Q: What does GGA-PBEsol give for Mg<sub>4</sub>HfTiO<sub>8</sub> (C2/m) (remark: doubtful)?
A: The hole mass (harmonic mean over directions) is 1.827 m_e.

Task: estimate the rev-vdW-DF2 result for InGa<sub>3</sub>Se<sub>3</sub>S (P3m1) (at 1.5 GPa).
Answer: hole mass (harmonic mean over directions) 0.153 m_e

Q: What does SCAN give for SrCdHf<sub>2</sub>O<sub>6</sub> (Fm-3m) (remark: doubtful: the gap is so narrow that the bands may be inverted)?
A: The hole mass (harmonic mean over directions) is 1.576 m_e.

Q: What does r²SCAN give for Al2BN3 (P63mc)?
A: The hole mass (harmonic mean over directions) is 0.834 m_e.

Task: estimate the GGA-PBEsol result for γ-cuprous bromide (-1% biaxial strain in the (111) plane).
Answer: hole mass (harmonic mean over directions) 0.366 m_e, energy relative to the unstrained cell 1.336 meV/atom and mean in-plane stress, positive in tension -0.730 GPa
Measurements on unstrained CuBr (F-43m) find a hole mass of 1.4 m_e.

Q: What does r²SCAN give for Ta3NbO10 (Pmm2) (+4.5% uniaxial strain along [001])?
A: The hole mass (harmonic mean over directions) is 1.855 m_e, the energy relative to the unstrained cell is 20.80 meV/atom and the uniaxial stress, positive in tension is 10.85 GPa.

Q: What does GGA-PBE give for GaAl<sub>3</sub>B<sub>2</sub>As<sub>6</sub> (Cm) (-1.5% biaxial strain in the (001) plane)?
A: The hole mass (harmonic mean over directions) is 0.222 m_e, the energy relative to the unstrained cell is 4.685 meV/atom and the mean in-plane stress, positive in tension is -2.462 GPa.

Task: estimate the mBJ result for In<sub>4</sub>PAs<sub>2</sub>Sb (Pmm2).
Answer: hole mass (harmonic mean over directions) 0.114 m_e